DFT results

Be-doped InGaZnO4 (R3m, 25% of Zn sites substituted, 3.1×10²¹ cm⁻³), host crystal with unmixed Ga and Zn layers at its undoped r2SCAN lattice constants, regularly spaced neutral dopants, without spin-orbit effects / r2SCAN (remark: not checked against measurements) / shift of the valence band edge on doping (aligned at the host's cores) -0.155 eV / spectral weight kept by the valence band edge 69 % / share of the valence band edge on Be 0.2 % / shift of the conduction band edge on doping (aligned at the host's cores) 0.055 eV / spectral weight kept by the conduction band edge 99 % / share of the conduction band edge on Be 1.4 %
gas-phase dissociative electron attachment e⁻ + Si(vinyl)F → SiF + C2H3⁻ / ωB97M-V//ωB97X-D3(BJ) (remark: not checked against measurements) / thermochemical threshold energy at 0 K 3.02 eV